PET-OMat-S (machine-learned potential) run on RbZnSb in P6̄m2 finished: shear modulus (Hill average) = 15.87 GPa, Young's modulus (Hill average) = 38.58 GPa, elastic constant C11 = 70.21 GPa, elastic constant C12 = 17.51 GPa, elastic constant C13 = 3.81 GPa, elastic constant C33 = 32.27 GPa
PET-OMAD-S+D3(BJ) (machine-learned potential) run on TlMgInI₂Br₄ in C2 finished: volume = 33 Å³ per atom
DD-r2SCANH run on BaSrH₃Br in C2/m finished: computed band gap = 4.0 eV
SCAN+rVV10 run on Lu₃InS₆ in R3 finished: hole mass (harmonic mean over directions) = 0.534 m_e
PET-OMat-S (machine-learned potential) run on La₂Ir₂Zn in Immm finished: lowest optical phonon at the zone centre (negative if imaginary) = 71.69 cm⁻¹
DFT (PBEsol) run on YZrIn in P63/mmc finished: volume = 24 Å³ per atom
r2SCAN+D3(BJ) run on MoSSe in P3m1 finished: formation energy = -0.9 eV per atom
vdW-DF run on VSe in P-6m2 finished: density of states within about 0.2 eV of the Fermi level = 0.931 states/eV per atom, mean Fermi velocity = 2.857 10⁵ m/s
r2SCAN+SOC run on TiHfMoSi₆ in P2 finished: formation energy = -0.5 eV per atom
AM05 run on MgCd₄Te₅ in I4̄m2, -1% biaxial strain in the (001) plane finished: volume = 35 Å³ per atom
CHGNet 0.3.0 (machine-learned potential) run on Cd₂SSe in I4₁/amd, -1.5% biaxial strain in the (001) plane finished: volume = 22 Å³ per atom
evGW@r2SCAN run on wurtzite boron monophosphide, +3% uniaxial strain along [11-20] finished: computed band gap = 1.5 eV; vs experiment: unstrained BP (zinc blende, F-43m): band gap = 2.0 eV
PBEsol+DMFT run on Ba₂CuAuO₄ in P4/mmm finished: largest lasting moment of a d shell in the paramagnet = 0.019 μB, largest instantaneous moment of a d shell = 0.476 μB, mass enhancement of the quasiparticles = 1.001
DFT (LDA) run on AlBiSe in P2₁/m, -2.4% uniaxial strain along [010] finished: volume = 28 Å³ per atom
HISS run on HfRhAu₂ in P4/mmm finished: elastic constant C13 = 173.8 GPa, elastic constant C33 = 235.5 GPa, elastic constant C44 = 79.29 GPa, Poisson's ratio (Hill average) = 0.376, longitudinal speed of sound in a polycrystal = 3.999 km/s, transverse speed of sound in a polycrystal = 1.785 km/s
DFT (LDA) run on NaSrAlH₆ in F4̄3m (remark: doubtful: it includes the strain energy of another functional's geometry) finished: formation energy = -0.4 eV per atom
rSCAN run on HfFe₂Pd₉ in P3̄m1 (remark: not the ground state; doubtful: it includes the strain energy of another functional's geometry) finished: formation energy = -0.4 eV per atom
PET-OMAD-S+D3(BJ) (machine-learned potential) run on AgAu₃C₄N₄S₄ in Pm (remark: doubtful: the cell and its end members may not have kept one structure) finished: energy of mixing from AgCNS and AuCNS in the Pnnm structure = 2.756 meV/atom
DFT (r2SCAN) run on Rb2HfCl4Br2 in I4/mmm finished: density = 3.849 g/cm³, mean distance to the nearest neighbour = 2.756 Å, lattice constant a = 7.320 Å, lattice constant c = 10.48 Å, mean distance from the Hf site to its 6 nearest neighbours = 2.506 Å
DFT (r2SCAN) run on CsRbLiInH₆ in P3m1, +1.6% biaxial strain in the (0001) plane finished: strain normal to the (0001) plane = -0.034 %
hybrid DFT (HSE06) run on Cd4Hg2Se2TeS3 in C2 finished: lattice constant a = 6.105 Å, lattice constant b = 18.21 Å, lattice constant c = 6.105 Å, density = 6.030 g/cm³, mean distance to the nearest neighbour = 2.600 Å, β of the conventional cell = 90.04 °
DFT (PBEsol) run on Ti2NiAl3 in P3m1 finished: lowest optical phonon at the zone centre (negative if imaginary) = 58.13 cm⁻¹
r2SCAN+rVV10 run on Pb₂FeO₂F₂ in I4/mmm finished: volume = 15 Å³ per atom
DFT (PBEsol) run on ZrTiF₆ in Fm3̄m (remark: not the ground state) finished: formation energy = -3.4 eV per atom
DFT (r2SCAN) run on In₂Ga₃N₃Bi₂ in R3m finished: density of states within about 0.2 eV of the Fermi level = 0.270 states/eV per atom
PET-MAD-S 1.6 (machine-learned potential) run on Zn₂GaPN₄ in I4̄ (remark: without LO-TO splitting) finished: highest zone-center phonon = 869 cm⁻¹
DFT (PBEsol) run on KBe₄As₃ in P4/mmm (remark: doubtful) finished: mean electronic relative permittivity = 9.056, long-wavelength refractive index (mean over directions) = 3.009
DFT (PBEsol) run on Ga2SSe2 in Imm2 finished: shear modulus (Hill average) = 21.35 GPa, Young's modulus (Hill average) = 52.59 GPa, Poisson's ratio (Hill average) = 0.232, longitudinal speed of sound in a polycrystal = 3.621 km/s, transverse speed of sound in a polycrystal = 2.139 km/s
DFT (r2SCAN) run on MoTlOCl₄ in C2, +1.5% biaxial strain in the (100) plane finished: largest spin moment on one atom = 0.466 μB
optB88-vdW run on Mg₂Ga in P6̄2m finished: density of states within about 0.2 eV of the Fermi level = 0.310 states/eV per atom
PBEsol+SOC run on SiGe in P4₃22, -1.2% uniaxial strain along [001] finished: computed band gap = 0.2 eV; vs experiment: Si0.5Ge0.5 (alloy, amorphous): optical gap = 1.43 eV (film, hydrogenated a-Si,Ge:H, about 50 at.% Ge, magnetron sputtered, Tauc plot)
PET-OMat-S (machine-learned potential) run on InSi3C3N in Pm finished: lowest optical phonon at the zone centre (negative if imaginary) = 142.8 cm⁻¹